According to HSE06, triclinic C₂₆H₂₄N₂O₄ [P1̄] has a calculated E_gap of 4.63 eV.